Calculated properties

AlGa3N2AsSb (space group No. 25) by GGA-PBEsol (remark: doubtful: the cell and its end members may not have kept one structure) → energy relative to the composition-weighted average of Al4N2AsSb and Ga4N2AsSb in their Pmm2 forms 39.49 meV atom⁻¹